Computed values

Compound	Space group	Case	Method	Remark	Result
amorphous 5:1:6 indium-gallium-zinc oxide	-	17 O atoms (those within 4 Å of the defect) at an O vacancy with one H 2.5 Å away (charge -1; as H on metal; the missing O was bonded to 2 In and 2 Zn; the metals nearest to the vacant site are In at 1.6 Å, In at 1.9 Å, In at 2.5 Å, Zn at 2.5 Å and Zn at 2.8 Å)	r²SCAN	not checked against measurements; a learned potential made the glass; it may ionize in a larger cell; metals trap two of the electrons, and in HSE06 such forms are almost never as stable as charge +1; includes a lasting rearrangement of the glass; without the cell's charged background, about 0.2 eV higher per unit of positive charge	mean initial-state O 1s binding-energy shift (relative to the same atoms without the defect) -0.02 eV
monoclinic HfO2	No. 14	nearest-neighbor S_O–In_Hf pair, ground-state configuration in each charge state	HSE	not checked against measurements	transition level above the valence band top at a hydrostatic volume change of -1.5% (+1/-1) 2.196 eV; transition level above the valence band top at a hydrostatic volume change of +1.5% (+1/-1) 2.203 eV; transition level above the valence band top at -2% biaxial strain in the (001) plane (+1/-1) 2.330 eV; transition level above the valence band top at +2% biaxial strain in the (001) plane (+1/-1) 2.128 eV; transition level above the valence band top at -1% strain under uniaxial stress along [100] (+1/-1) 2.208 eV; transition level above the valence band top at +1% strain under uniaxial stress along [100] (+1/-1) 2.188 eV
AlN (aluminum nitride)	-	nearest-neighbor Y_Al–B_Al pair, charge 0, atom: N with 1 B at 1.47 Å, 2 Al at 1.89 Å and 1 Y at 2.21 Å, 1.5 Å from the defect	HSE06 ΔSCF on r²SCAN geometries	such values missed their lab check	core-level N 1s binding-energy shift (relative to the perfect crystal) 0.09 eV
zinc-blende GaP	F-43m	As on P's site next to a vacancy of P, in the lowest form on its migration path	HSE	not checked against measurements	relaxation volume (charge +1, Fermi level at the valence band top) -1.4 Å³; relaxation volume (charge +1, Fermi level at the conduction band bottom) -4.6 Å³
single Sn adatom on Cl-terminated Si(111) (one Cl per surface Si atom)	-	-	HSE06+D3(BJ)//r²SCAN+rVV10	the same calculation in r2SCAN+rVV10 missed its lab check on metal adatoms; the adatom is metastable, as it's lower once it enters or rearranges the surface; D3's coefficients switch near this geometry	adsorption energy from the free atom (negative if bound) -1.046 eV
rutile GeO2	No. 136	nearest-neighbor v_Ge–Sb_Ge pair, charge -3, atom: O with 2 Ge at 1.75 to 1.76 Å, 2.0 Å from the defect	r²SCAN ΔSCF	such values missed their lab check	core-level O 1s binding-energy shift (relative to the perfect crystal) -2.64 eV; initial-state part of the O 1s shift (relative to the perfect crystal) -2.84 eV; final-state (screening) part of the O 1s shift (relative to the perfect crystal) 0.20 eV
CaMgSi2O6 in the amorphous state	-	reaction Ca-O + NH3 → Ca-NH2 + H-O of one molecule with one Ca-O bond, at one typical 2.41 Å bond of the attacked CaO7 unit, leaving-group O attached to 1 Si and 3 Ca, its other bonds at 98°, 101° and 161° to this one	r²SCAN+rVV10	a learned potential made the glass; the attacked bond doesn't fully break	calculated gap of the cell at Γ (at the transition state) 3.57 eV; calculated gap of the cell at Γ (in the product) 3.56 eV
(111) SrZrO3/BaZrO3 perovskite SL	-	3/1 cation-plane period, relaxed to zero stress, P21 symmetry, pseudocubic axes a ≤ b ≤ c, monodomain at 0 K with the strain fixed	GGA-PBEsol	not checked against measurements; the cell is polar, so this may be a frozen ferroelectric's response	lowest principal static permittivity 35.8; middle principal static permittivity 41.9; highest principal static permittivity 43.0